Calculated properties

Formula & Symmetry & System & Theory & Remark & Result \\
\hline
silicon & Fd-3m, cubic & ordered alloy formed by replacing 1 out of every 16 Si atoms with Mg, neutral Si15Mg cell of symmetry F-43m, in tension along [111], other stresses relaxed & r2SCAN & - & ε$_{trans}$ (⊥ load, ⊥ [1-10]) at ε$_{axial}$ = +1% -0.3 %; ε$_{trans}$ (⊥ load, ⊥ [1-10]) at ε$_{axial}$ = +2.5% -0.8 %; ε$_{trans}$ (⊥ load, ⊥ [1-10]) at ε$_{axial}$ = +5% -1.5 %; ε$_{trans}$ (⊥ load, ⊥ [1-10]) at ε$_{axial}$ = +7.5% -2.0 %; ε$_{trans}$ (⊥ load, ⊥ [1-10]) at ε$_{axial}$ = +10% -2.4 %; ε$_{trans}$ (⊥ load, ⊥ [1-10]) at ε$_{axial}$ = +12.5% -2.7 % \\
bare β-Si3N4(0001) & - & etch step COF2(g) → COF (on 1 N and 1 Si) + F (on 1 Si) (COF2 breaking its C-F bond), 1.50 nm² cell & HSE06-D3(BJ)//r²SCAN+rVV10 & not checked against measurements; the surface is metastable, as it has a lower form & product energy minus the sum of the isolated reactant energies -6.12 eV \\
electron-induced heterolytic cleavage of gas-phase GaI into the Ga cation and the I anion & - & - & B2GP-PLYP-D3(BJ)//ωB97X-D3(BJ) & not checked against measurements & thermodynamic threshold (T = 0 K) 6.54 eV \\
gas-phase reaction SbCl2(NiPr2) → SbCl2 + NiPr2 & - & - & a collision-limit estimate on ωB97M-V//PBE0-D3(BJ) & not checked against measurements & common logarithm of an upper bound on the high-pressure-limit rate constant in s⁻¹ at 200 °C -5.4; common logarithm of an upper bound on the high-pressure-limit rate constant in s⁻¹ at 300 °C -1.0; common logarithm of an upper bound on the high-pressure-limit rate constant in s⁻¹ at 400 °C 2.2 \\
wurtzite gallium(III) nitride & P6$_{3}$mc, hexagonal & fluorine-for-nitrogen substitution complexed with a fluorine-for-nitrogen substitution (F$_{N}$–F$_{N}$), charge +2, C1 symmetry & RPBE at r²SCAN's lattice & - & mean F–Ga distance over 2 neighbors of the defect F with the shorter nearest-Ga distance 2.057 Å; average F–Ga bond length (2 bonds) for the defect F atom farther from its nearest Ga 2.098 Å \\
amorphous Al$_{2}$O$_{3}$ film on amorphous SiO$_{2}$ & - & Al atom (bonded to 4 O at 1.73 to 1.80 Å; 2.4 Å from the defect's centre; 0.9 Å into the amorphous Al2O3 from the interface) at interstitial H (charge +1; 0.4 Å into the amorphous Al2O3 from the interface) in a stack & HSE06 & one small model of the interface & Al IAO charge (ground state) 1.40 e \\
isolated In atom on free-standing monolayer 1H-MoS$_{2}$ with one ring bounded by three vacant S columns & - & - & HSE06+rVV10 on r²SCAN+rVV10 geometries & the same calculation in r2SCAN+rVV10 missed its lab check & E$_{b}$ at the lowest-energy site, relative to the free atom (positive = bound) 3.47 eV; saddle-point energy for passing through, measured from the free-atom limit -1.63 eV; energy relative to an adatom on the pristine sheet at its deepest site -1.98 eV; transition-state energy for passing through the sheet, relative to an adatom on the pristine sheet -0.14 eV \\
Ti(C$_{2}$H$_{4}$)(CH$_{3}$)Cl$_{2}$* dissociation to Ti(CH$_{3}$)Cl$_{2}$* + C$_{2}$H$_{4}$* on Al$_{3}$Ti(110)-Al & - & - & r²SCAN+rVV10//rev-vdW-DF2 & the same calculation in rev-vdW-DF2 missed its lab check & E$_{TS}$ − E$_{IS}$, with the adsorbed reactant as initial state 0.65 eV \\
B1 Ge3 Nb5 & P6$_{3}$/mcm, hexagonal & r2SCAN structure & LAK + Boltzmann transport with a constant relaxation time & the same calculation in r2SCAN missed its lab check on Hall coefficients for a constant mean free path; a component's sign depends on the scattering that is assumed & low-field ordinary Hall constant at 295 K for a field applied along the a direction (positive if hole-like) -5.38 ×10⁻¹⁰ m³/C; ordinary part of the weak-field Hall coefficient at 295 K for H//c (R$_{H}$ < 0 if electron-like) -0.809 ×10⁻¹⁰ m³/C; orientationally averaged weak-field ordinary Hall coefficient at 295 K -3.86 ×10⁻¹⁰ m³/C \\
C & Fd-3m & interstitial Zn, charge +2, no free-carrier scattering, 1e20 defects/cm³ & PBEsol (partly with r²SCAN force constants) + T-matrix and Boltzmann transport & the same calculation in r2SCAN missed its lab check on dopants that give free carriers; may not be converged in the phonon mesh; from a small supercell, whose images affect the defect strongly & reduction in lattice thermal conductivity at room temperature 87 %; Δ(1/κ) at room temperature 2.9 m K/kW \\
one Cr atom on suspended single-layer 1H-WS$_{2}$ with one O substituting for S on the upper side & - & - & r²SCAN+rVV10 & this method missed its lab check & E$_{b}$ at the lowest-energy site, relative to the free atom (positive = bound) 1.11 eV; lowest-energy-site energy with respect to bulk chromium 2.64 eV; energy relative to an adatom on the pristine sheet at its deepest site -0.07 eV \\
hydroxylated m-ZrO$_{2}$(-111), bridging OH coverage 4.5 nm⁻² & - & reaction O-H* + Ru(EtCp)2 → O-Ru(EtCp)* + EtCpH (Ru(EtCp)2 = bis(ethylcyclopentadienyl)ruthenium) at a full inhibitor layer of (dimethylamino)trimethylsilane (bound by SiMe3(NMe2) + H* → SiC3H9* + C2H7N; 3.0 per nm²), 1.33 nm² cell, gas at 10 Pa & transition-state theory on ωB97M-V//r²SCAN+rVV10 & not checked against measurements; from a constrained structure, not a true saddle; with estimated vibrations & Arrhenius parameter E$_{a}$ for the rate constant from the adsorbed state at 250 °C 6.27 eV; common logarithm of the forward reaction rate coefficient (per second, from the adsorbed state) at 250 °C -47.9; log10 of the fraction of impinging molecules that react at 250 °C -60.6 \\